crystal, theory, remark, result
Au_ad on the Se-terminated surface of free-standing monolayer WSSe (Janus 2H), dielectric-dependent range-separated hybrid r²SCAN, -, ground-state charge for electron chemical potential at midgap 0.00 e; largest stable q (signed) 1 e; most negative thermodynamically stable charge -1 e
S on Mo's site in free-standing monolayer MoS2 (2H) under 4% biaxial tension, r²SCAN+rVV10, -, ground-state charge for electron chemical potential at midgap 0.00 e
I adatom on a freestanding 2H-WS₂ monolayer, r²SCAN+rVV10, -, ground-state charge for electron chemical potential at midgap 0.00 e
single Sn vacancy in a freestanding 1T-SnS₂ monolayer, HSE06, a further charge may be stable; a charge is only barely stable, ground-state charge for electron chemical potential at midgap 0.00 e; largest stable q (signed) 2 e; most negative thermodynamically stable charge -2 e